formula, symmetry, system, functional, formation energy [eV]
CaMg2Rh, Pnma, "neutral Mg on the Ca site (MgCa), 32-atom supercell, elemental reference states", GGA-PBEsol, 0.42